Simulation summary

CH2-bridged silicon dimer functionalized with HCC (left) and CCH (right) | Quantum ESPRESSO (PBE, equivalent core) | shift in 2p binding energy of the Si atom on the left: 0.70 eV | right-atom Si 2p BE shift: 0.70 eV
H–Si–O–Si–F dimer structure under +0.5% strain | VASP (PBE, half hole) | shift in 2p binding energy of the Si atom on the left: 1.09 eV | right-atom Si 2p BE shift: 1.90 eV